Simulation summary

V2FeCu5 in P-4m2 was studied in DFT (PBEsol), where its formation energy per atom equals 0.15 eV atom⁻¹.